DFT results

compound & case & theory & remark & result \\
\hline
amorphous In-Ga-Zn-O (In:Ga:Zn = 1:4:1) & O atom (bonded to 1 In and 2 Ga; 2.90 Å from the defect) at an O vacancy (charge +2; the missing O was bonded to 1 In and 2 Ga; nearest metals Ga at 2.1 Å, In at 2.1 Å, Ga at 2.6 Å, Ga at 3.0 Å and In at 3.5 Å) & DFT-r2SCAN & such values missed their lab check; a learned potential made the glass & quadrupole coupling C_Q of ¹⁷O 5.31 MHz; field-gradient asymmetry η 0.35 \\
amorphous In-Zn-O with In:Zn = 5:1 & O atom (bonded to 3 In and 1 Zn at 2.00 to 2.42 Å), no defects, quench #7 & HSE06 on r2SCAN geometries & such values missed their lab check; a learned potential made the glass & quadrupole coupling C_Q of ¹⁷O -3.71 MHz \\
amorphous In-Ga-Zn-O (In:Ga:Zn = 3:1:1) & O atom (bonded to 2 In and 2 Ga; 3.83 Å from the defect) at an O vacancy holding two H (charge +2; as one H on metal and a hydroxyl; the missing O was bonded to 2 In and 1 Ga; nearest metals Ga at 1.7 Å, In at 2.3 Å, In at 2.9 Å, In at 3.3 Å and Zn at 3.4 Å) & LAK on r2SCAN geometries & such values missed their lab check; a learned potential made the glass; includes a lasting rearrangement of the glass & quadrupole coupling C_Q of ¹⁷O 2.77 MHz \\
amorphous Ga-Zn-O with Ga:Zn = 2:1 & O atom (bonded to 3 Ga; 3.08 Å from the defect) at interstitial H (charge -1; as H on metal; nearest metals Ga at 1.6 Å, Zn at 1.9 Å, Ga at 3.0 Å, Ga at 3.3 Å and Ga at 3.6 Å) & DFT-r2SCAN & such values missed their lab check; a learned potential made the glass; usually not the lowest form at this charge; includes a lasting rearrangement of the glass & quadrupole coupling C_Q of ¹⁷O 6.83 MHz; field-gradient asymmetry η 0.49 \\
amorphous In-Ga oxide (In:Ga = 2:1) & O atom (bonded to 1 In and 2 Ga; 3.89 Å from the defect) at an O vacancy holding one H (charge -1; as H on metal; the missing O was bonded to 4 In; nearest metals In at 2.1 Å, In at 2.2 Å, In at 2.3 Å, In at 2.4 Å and Ga at 2.7 Å) & HSE06 on r2SCAN geometries & such values missed their lab check; a learned potential made the glass; it may ionize in a larger cell; metals trap two of the electrons, and in HSE06 such forms are almost never as stable as charge +1 & quadrupole coupling C_Q of ¹⁷O 4.57 MHz \\
amorphous In-Ga-Zn oxide (In:Ga:Zn = 2:3:1) & O atom (bonded to 2 Ga and 1 Zn; 2.73 Å from the defect) at an O vacancy (charge 0; the missing O was bonded to 1 In and 2 Ga; nearest metals Ga at 1.7 Å, Ga at 1.8 Å, In at 2.6 Å, In at 3.2 Å and Zn at 3.5 Å) & DFT-r2SCAN & such values missed their lab check; a learned potential made the glass & quadrupole coupling C_Q of ¹⁷O 5.38 MHz; field-gradient asymmetry η 0.41 \\
amorphous In-Zn-O with In:Zn = 1:2 & O atom (bonded to 4 Zn; 2.82 Å from the defect) (the lower in coupling of 2 such) at interstitial H (charge -1; as H on metal; nearest metals Zn at 1.8 Å, In at 2.0 Å, Zn at 2.8 Å, Zn at 3.0 Å and In at 3.0 Å) & HSE06 on r2SCAN geometries & such values missed their lab check; a learned potential made the glass; usually not the lowest form at this charge & quadrupole coupling C_Q of ¹⁷O -2.76 MHz \\
amorphous In-Zn-O with In:Zn = 2:1 & O atom (bonded to 3 In; 2.65 Å from the defect) at an O vacancy holding two H (charge +2; as one H on metal and a hydroxyl; the missing O was bonded to 3 In and 1 Zn; nearest metals In at 2.1 Å, In at 2.1 Å, In at 2.6 Å, Zn at 2.9 Å and In at 3.2 Å) & LAK on r2SCAN geometries & such values missed their lab check; a learned potential made the glass & quadrupole coupling C_Q of ¹⁷O 4.97 MHz \\
amorphous In-Ga-Zn-O (In:Ga:Zn = 2:1:2) & O atom (bonded to 2 In and 1 Ga; to 1 In, 1 Ga and 1 Zn without the defect; 1.96 Å from the defect) at an O vacancy holding one H (charge +1; as H on metal; the missing O was bonded to 2 In and 1 Ga; nearest metals In at 2.0 Å, Ga at 2.0 Å, In at 2.1 Å, Ga at 3.2 Å and Zn at 3.6 Å) & LAK on r2SCAN geometries & such values missed their lab check; a learned potential made the glass; includes a lasting rearrangement of the glass & quadrupole coupling C_Q of ¹⁷O 4.53 MHz \\
amorphous In-Ga-Zn-O (In:Ga:Zn = 5:1:6) & O atom (bonded to 1 In and 3 Zn; 2.89 Å from the defect) at an O vacancy holding one H (charge +1; as H on metal; the missing O was bonded to 2 In and 2 Zn; nearest metals Zn at 1.7 Å, In at 2.0 Å, In at 2.6 Å, Zn at 2.8 Å and Zn at 3.0 Å) & LAK on r2SCAN geometries & such values missed their lab check; a learned potential made the glass & quadrupole coupling C_Q of ¹⁷O 2.54 MHz \\
amorphous Ga-Zn-O with Ga:Zn = 1:1 & O atom (bonded to 3 Ga and 1 Zn at 1.92 to 2.18 Å), no defects, quench #3 & DFT-r2SCAN & such values missed their lab check; a learned potential made the glass & quadrupole coupling C_Q of ¹⁷O 2.67 MHz; field-gradient asymmetry η 0.54 \\
amorphous In-Ga-O with In:Ga = 3:1 & O atom (bonded to 2 In and 1 Ga; 3.36 Å from the defect) at interstitial H (charge -1; as a hydroxyl; nearest metals Ga at 2.4 Å, In at 2.4 Å, In at 2.5 Å, In at 2.7 Å and In at 3.5 Å) & LAK on r2SCAN geometries & such values missed their lab check; a learned potential made the glass; metals trap two of the electrons, and in HSE06 such forms are almost never as stable as charge +1; includes a lasting rearrangement of the glass & quadrupole coupling C_Q of ¹⁷O 3.97 MHz \\
amorphous In-Ga-O with In:Ga = 1:5 & O atom (bonded to 1 In and 2 Ga; 2.88 Å from the defect) at an O vacancy holding one H (charge +1; as H on metal; the missing O was bonded to 3 Ga; nearest metals Ga at 1.9 Å, Ga at 2.1 Å, Ga at 2.4 Å, Ga at 3.4 Å and Ga at 3.6 Å) & DFT-r2SCAN & such values missed their lab check; a learned potential made the glass; includes a lasting rearrangement of the glass & quadrupole coupling C_Q of ¹⁷O 6.33 MHz; field-gradient asymmetry η 0.09 \\
amorphous In-Ga-Zn-O (In:Ga:Zn = 2:1:3) & O atom (bonded to 2 In, 1 Ga and 1 Zn; 2.84 Å from the defect) at an O vacancy holding one H (charge -1; as H on metal; the missing O was bonded to 3 In; nearest metals In at 2.1 Å, In at 2.6 Å, In at 2.6 Å, Ga at 2.6 Å and Ga at 3.1 Å) & HSE06 on r2SCAN geometries & such values missed their lab check; a learned potential made the glass; the structure isn't a minimum in HSE06; it may ionize in a larger cell; metals trap two of the electrons, and in HSE06 such forms are almost never as stable as charge +1; the sign means little, as η is near 1 & quadrupole coupling C_Q of ¹⁷O 1.31 MHz \\
amorphous In-Ga-Zn-O (In:Ga:Zn = 4:1:1) & O atom (bonded to 3 In and 1 Zn; 3.34 Å from the defect) at an O vacancy (charge +2; the missing O was bonded to 4 In; nearest metals In at 2.0 Å, In at 2.3 Å, In at 2.5 Å, In at 2.6 Å and In at 3.1 Å) & DFT-r2SCAN & such values missed their lab check; a learned potential made the glass; includes a lasting rearrangement of the glass & quadrupole coupling C_Q of ¹⁷O 1.14 MHz; field-gradient asymmetry η 0.84 \\
amorphous In-Ga-Zn-O (In:Ga:Zn = 1:2:1) & O atom (bonded to 1 In and 2 Ga at 1.83 to 2.13 Å), no defects, quench #8 & DFT-r2SCAN & such values missed their lab check; a learned potential made the glass & quadrupole coupling C_Q of ¹⁷O 5.82 MHz; field-gradient asymmetry η 0.51 \\
amorphous In-Ga-O with In:Ga = 1:2 & O atom (bonded to 2 In and 1 Ga; 3.83 Å from the defect) at an O vacancy holding one H (charge -1; as H on metal; the missing O was bonded to 2 In and 1 Ga; nearest metals In at 1.9 Å, In at 1.9 Å, Ga at 1.9 Å, In at 3.3 Å and Ga at 3.5 Å) & DFT-r2SCAN & such values missed their lab check; a learned potential made the glass; metals trap two of the electrons, and in HSE06 such forms are almost never as stable as charge +1 & quadrupole coupling C_Q of ¹⁷O 3.64 MHz; field-gradient asymmetry η 0.18 \\
amorphous In-Ga-Zn-O (In:Ga:Zn = 3:2:1) & O atom (bonded to 2 Ga and 1 Zn at 1.81 to 1.96 Å), no defects, quench #7 & DFT-r2SCAN & such values missed their lab check; a learned potential made the glass & quadrupole coupling C_Q of ¹⁷O 5.55 MHz; field-gradient asymmetry η 0.42 \\
amorphous In-Ga-Zn-O (In:Ga:Zn = 10:1:1) & O atom (bonded to 3 In; 3.93 Å from the defect) at an O vacancy (charge 0; the missing O was bonded to 4 In; nearest metals In at 1.8 Å, In at 2.0 Å, In at 2.4 Å, In at 2.7 Å and In at 3.9 Å) & DFT-r2SCAN & such values missed their lab check; a learned potential made the glass & quadrupole coupling C_Q of ¹⁷O 3.23 MHz; field-gradient asymmetry η 0.60 \\
amorphous Ga$_2$O$_3$ (a-Ga$_2$O$_3$) & O atom (bonded to 3 Ga at 1.85 to 1.95 Å), no defects, quench #5 & HSE06 on r2SCAN geometries & such values missed their lab check; a learned potential made the glass & quadrupole coupling C_Q of ¹⁷O 5.01 MHz \\
amorphous In-Ga-Zn-O (In:Ga:Zn = 5:1:3) & O atom (bonded to 2 In and 1 Zn at 1.96 to 2.09 Å), no defects, quench #6 & HSE06 on r2SCAN geometries & such values missed their lab check; a learned potential made the glass & quadrupole coupling C_Q of ¹⁷O 4.38 MHz \\
amorphous In$_2$O$_3$ (a-In$_2$O$_3$) & O atom (bonded to 4 In at 2.10 to 2.31 Å), no defects, quench #6 & HSE06 on r2SCAN geometries & such values missed their lab check; a learned potential made the glass & quadrupole coupling C_Q of ¹⁷O 2.18 MHz \\
amorphous Ga-Zn-O with Ga:Zn = 5:1 & O atom (bonded to 3 Ga; 3.73 Å from the defect) at interstitial H (charge +1; as a hydroxyl; nearest metals Ga at 2.3 Å, Ga at 2.8 Å, Ga at 2.9 Å, Zn at 2.9 Å and Ga at 3.1 Å) & DFT-r2SCAN & such values missed their lab check; a learned potential made the glass & quadrupole coupling C_Q of ¹⁷O 4.94 MHz; field-gradient asymmetry η 0.80 \\
amorphous In-Ga-Zn-O (In:Ga:Zn = 1:3:2) & O atom (bonded to 1 In and 2 Ga at 1.89 to 2.10 Å), no defects, quench #8 & HSE06 on r2SCAN geometries & such values missed their lab check; a learned potential made the glass & quadrupole coupling C_Q of ¹⁷O 3.03 MHz \\
amorphous In-Zn-O with In:Zn = 1:5 & O atom (bonded to 1 In and 3 Zn at 1.93 to 2.26 Å), no defects, quench #4 & DFT-r2SCAN & such values missed their lab check; a learned potential made the glass & quadrupole coupling C_Q of ¹⁷O -1.22 MHz; field-gradient asymmetry η 0.18 \\
amorphous Ga-Zn-O with Ga:Zn = 1:5 & O atom (bonded to 4 Zn; 3.93 Å from the defect) at interstitial H (charge -1; as a hydroxyl; nearest metals Zn at 2.3 Å, Zn at 2.4 Å, Zn at 2.5 Å, Ga at 2.5 Å and Zn at 2.7 Å) & LAK on r2SCAN geometries & such values missed their lab check; a learned potential made the glass; metals trap two of the electrons, and in HSE06 such forms are almost never as stable as charge +1; includes a lasting rearrangement of the glass & quadrupole coupling C_Q of ¹⁷O -1.64 MHz \\
amorphous In-Ga-Zn-O (In:Ga:Zn = 2:1:1) & O atom (bonded to 3 In; 3.45 Å from the defect) at interstitial H (charge +1; as a hydroxyl; nearest metals Zn at 2.6 Å, In at 2.7 Å, In at 3.0 Å, In at 3.0 Å and In at 3.0 Å) & HSE06 on r2SCAN geometries & such values missed their lab check; a learned potential made the glass; includes a lasting rearrangement of the glass & quadrupole coupling C_Q of ¹⁷O 5.27 MHz \\
low-density non-crystalline InGaZnO$_4$ (mass density 5.24 g/cm³) & O atom (of a hydroxyl; neighbours Zn at 2.00 Å (which has 3 O), In at 2.14 Å (5 O); H at 0.963 Å; 0.96 Å from the defect) at interstitial H (charge -1; as a hydroxyl; nearest metals Zn at 2.6 Å, In at 2.7 Å, Ga at 3.4 Å, Ga at 3.5 Å and Zn at 3.6 Å) & HSE06 on r2SCAN geometries & such values missed their lab check; a learned potential made the glass; metals trap two of the electrons, and in HSE06 such forms are almost never as stable as charge +1; includes a lasting rearrangement of the glass & quadrupole coupling C_Q of ¹⁷O -6.93 MHz; field-gradient asymmetry η 0.71 \\